crystal; case; method; remark; standard Gibbs energy change at 25 °C [kJ mol⁻¹]
aqueous conversion of [BaCl(H2O)7]⁺ (distorted dodecahedral, singlet) to [BaCl(H2O)6]⁺ (pentagonal bipyramidal, singlet); water gained or lost referenced to the liquid; r²SCAN-D4/SMD//B3LYP-D4 with no outer waters; not checked against measurements; 8.6
aqueous conversion of [Sr(NO3)(OH)(H2O)6] (distorted dodecahedral, singlet, ligand bound by 1 O) to [Sr(NO3)(OH)(H2O)4] (capped octahedral, singlet, ligand bound by 2 O); "balanced by liquid water; ligand, in any protonation state: nitrate"; LC-ωPBE-D3(BJ)/SMD//B3LYP-D4 with no outer waters; not checked against measurements; -18.8
aqueous conversion of [Mn(NH3)5(H2O)]³⁺ (octahedral, quintet) to [Mn(NH3)5(H2O)]³⁺ (octahedral, triplet); -; LC-ωPBE-D3(BJ)/SMD//B3LYP-D4 with no outer waters; not checked against measurements; 39.4
aqueous conversion of [Co(C6H8N3O2)(H2O)3]⁺ (octahedral, quartet, ligand bound by 1 amine N, 1 carboxyl O and 1 ring N, protonated at ring N) to [Co(C6H8N3O2)(H2O)2]⁺ (square pyramidal, quartet, ligand bound by 1 amine N, 1 carboxyl O and 1 ring N, protonated at ring N); "balanced by liquid water; ligand, in any protonation state: L-histidinate"; PBE0-D3(BJ)/SMD//B3LYP-D4 with no outer waters; not checked against measurements; 9.6
the aqueous conversion of [Sr(C2HO4)(H2O)6]⁺ (dodecahedral, singlet, ligand bound by 2 carboxyl O, protonated at carboxyl O) to [Sr(C2HO4)(H2O)5]⁺ (pentagonal bipyramidal, singlet, ligand bound by 2 carboxyl O, protonated at carboxyl O); "balanced by liquid water; ligand, in any protonation state: oxalate"; LC-ωPBE-D3(BJ)/SMD//B3LYP-D4 with no outer waters; not checked against measurements; 6.3
aqueous conversion of [VO(C2H5O7P2)(OH)(H2O)2]²⁻ (distorted octahedral, doublet, ligand bound by 2 phosphoryl O, protonated at alcohol O and phosphoryl O) to [VO(C2H4O7P2)(H2O)2]²⁻ (trigonal bipyramidal, doublet, ligand bound by 2 phosphoryl O, protonated at alcohol O); "balanced by liquid water; ligand, in any protonation state: 1-hydroxyethane-1,1-diphosphonate"; LC-ωPBE-D3(BJ)/SMD//B3LYP-D4 with no outer waters; not checked against measurements; 9.4
aqueous conversion of [Co(SO4)2(H2O)4]⁻ (octahedral, singlet, ligand bound by 2 sulfuryl O) to [Co(SO4)2(H2O)4]⁻ (octahedral, quintet, ligand bound by 2 sulfuryl O); ligand, in any protonation state: sulfate; ωB97M-V/SMD//B3LYP-D4 with no outer waters; not checked against measurements; 39.9
aqueous conversion of [AgBr(H2O)2] (distorted T-shaped, singlet) to [AgBr(H2O)] (linear, singlet); water gained or lost referenced to the liquid; r²SCAN-D4/SMD//B3LYP-D4 with no outer waters; not checked against measurements; -1.9
aqueous conversion of [Sn(C3H2O4)2(H2O)2] (octahedral, singlet, ligand bound by 4 carboxyl O) to [Sn(C3H2O4)(C3H3O4)(OH)(H2O)] (octahedral, singlet, ligand bound by 4 carboxyl O, protonated at carboxyl O); "balanced by liquid water; ligand, in any protonation state: malonate"; r²SCAN-D4/SMD//B3LYP-D4 with no outer waters; not checked against measurements; 4.9
aqueous conversion of [Ru(H2PO4)2(OH)(H2O)3] (octahedral, doublet, ligand bound by 2 phosphoryl O, protonated at phosphoryl O ×4) to [Ru(HPO4)(H2PO4)(H2O)4] (octahedral, doublet, ligand bound by 2 phosphoryl O, protonated at phosphoryl O ×3); "balanced by liquid water; ligand, in any protonation state: phosphate"; PBE0-D3(BJ)/SMD//B3LYP-D4 with no outer waters; not checked against measurements; 5.3
the aqueous conversion of [MoO3(C6H5O3)(OH)]²⁻ (distorted octahedral, singlet, ligand bound by 1 carbonyl O and 1 phenolic O) to [MoO3(C6H5O3)(OH)(H2O)]²⁻ (octahedral, singlet, ligand bound by 1 phenolic O); "balanced by liquid water; ligand, in any protonation state: maltolate"; PBE0-D3(BJ)/SMD//B3LYP-D4 with no outer waters; not checked against measurements; 17.0
aqueous conversion of [BiBr(H2O)7]²⁺ (dodecahedral, singlet) to [BiBr(H2O)6]²⁺ (pentagonal bipyramidal, singlet); water gained or lost referenced to the liquid; LC-ωPBE-D3(BJ)/SMD//B3LYP-D4 with no outer waters; not checked against measurements; 4.2
aqueous conversion of [Co(H2PO4)2(H2O)4]⁺ (octahedral, singlet, ligand bound by 2 phosphoryl O, protonated at phosphoryl O ×4) to [Co(H2PO4)(H3PO4)(OH)(H2O)2]⁺ (trigonal bipyramidal, quintet, ligand bound by 2 phosphoryl O, protonated at phosphoryl O ×5); "balanced by liquid water; ligand, in any protonation state: phosphate"; PBE0-D3(BJ)/SMD//B3LYP-D4 with no outer waters; not checked against measurements; 2.8
aqueous conversion of [Pb(C2H3O2)2(H2O)] (roughly square pyramidal, singlet, ligand bound by 4 carboxyl O) to [Pb(C2H3O2)2] (pyramidal, with the ion at the apex, singlet, ligand bound by 4 carboxyl O); "balanced by liquid water; ligand, in any protonation state: acetate"; PBE0-D3(BJ)/SMD//B3LYP-D4 with no outer waters; not checked against measurements; 0.3
aqueous conversion of [Co(C6H18N4)(H2O)2]²⁺ (octahedral, quartet, ligand bound by 4 amine N) to [Co(C6H18N4)(H2O)]²⁺ (square pyramidal, doublet, ligand bound by 4 amine N); "balanced by liquid water; ligand, in any protonation state: triethylenetetramine"; r²SCAN-D4/SMD//B3LYP-D4 with no outer waters; not checked against measurements; -7.9
aqueous conversion of [Fe(C4H4O6)(OH)(H2O)3]⁻ (distorted trigonal bipyramidal, quintet, ligand bound by 1 carboxyl O, protonated at alcohol O ×2) to [Fe(C4H3O6)(H2O)3]⁻ (octahedral, quintet, ligand bound by 1 alcohol O, 1 alcohol OH and 1 carboxyl O, protonated at coordinated alcohol O); "balanced by liquid water; ligand, in any protonation state: L-tartrate"; LC-ωPBE-D3(BJ)/SMD//B3LYP-D4 with no outer waters; not checked against measurements; -2.1
the aqueous conversion of [Mn(C6H4O2)(OH)(H2O)2]⁻ (distorted trigonal bipyramidal, sextet, ligand bound by 2 phenolic O) to [Mn(C6H4O2)(OH)(H2O)]⁻ (tetrahedral, sextet, ligand bound by 2 phenolic O); "balanced by liquid water; ligand, in any protonation state: catecholate"; LC-ωPBE-D3(BJ)/SMD//B3LYP-D4 with no outer waters; not checked against measurements; -7.4
aqueous conversion of [Ba(HO2)(H2O)8]⁺ (capped square antiprismatic, singlet, ligand bound by 1 OH, protonated at coordinated O) to [Ba(H2O2)(OH)(H2O)7]⁺ (capped square antiprismatic, singlet, ligand bound by 1 OH, protonated at O and coordinated O); "balanced by liquid water; ligand, in any protonation state: peroxide"; ωB97M-V/SMD//B3LYP-D4 with no outer waters; not checked against measurements; 2.5
aqueous conversion of [Sn(NH3)(OH)(H2O)2]⁺ (distorted seesaw, singlet) to [Sn(NH3)(OH)(H2O)]⁺ (trigonal pyramidal, singlet); water gained or lost referenced to the liquid; PBE0-D3(BJ)/SMD//B3LYP-D4 with no outer waters; not checked against measurements; 3.9
the aqueous conversion of [LaBr(H2O)7]²⁺ (square antiprismatic, singlet) to [LaBr(H2O)6]²⁺ (capped octahedral, singlet); balanced by liquid water; r²SCAN-D4/SMD//B3LYP-D4 with no outer waters; not checked against measurements; 5.5
aqueous conversion of [Ba(C2H4O7P2)(H2O)4]²⁻ (capped trigonal prismatic, singlet, ligand bound by 3 phosphoryl O, protonated at alcohol O) to [Ba(C2H4O7P2)(H2O)6]²⁻ (square antiprismatic, singlet, ligand bound by 2 phosphoryl O, protonated at alcohol O); "balanced by liquid water; ligand, in any protonation state: 1-hydroxyethane-1,1-diphosphonate"; ωB97M-V/SMD//B3LYP-D4 with 12 explicit outer waters and a learned potential's vibrations; "not checked against measurements; unsure by about 10 kJ/mol"; 8.0
aqueous conversion of [TeO(C6H5O7)(OH)3]²⁻ (octahedral, singlet, ligand bound by 1 alcohol O and 1 carboxyl O, protonated at carboxyl O) to [TeO(C6H4O7)(OH)2]²⁻ (octahedral, singlet, ligand bound by 1 alcohol O and 2 carboxyl O); "balanced by liquid water; ligand, in any protonation state: citrate"; LC-ωPBE-D3(BJ)/SMD//B3LYP-D4 with no outer waters; not checked against measurements; 9.6
aqueous conversion of [Zr(C7H4O3)(H2O)6]²⁺ (square antiprismatic, singlet, ligand bound by 1 carboxyl O and 1 phenolic O) to [Zr(C7H5O3)(OH)(H2O)5]²⁺ (dodecahedral, singlet, ligand bound by 2 carboxyl O, protonated at phenolic O); "balanced by liquid water; ligand, in any protonation state: salicylate"; r²SCAN-D4/SMD//B3LYP-D4 with no outer waters; not checked against measurements; 3.1
aqueous conversion of [CeCl2(OH)(H2O)4]⁺ (pentagonal bipyramidal, singlet) to [CeCl2(OH)(H2O)3]⁺ (octahedral, singlet); water gained or lost referenced to the liquid; PBE0-D3(BJ)/SMD//B3LYP-D4 with no outer waters; not checked against measurements; 14.0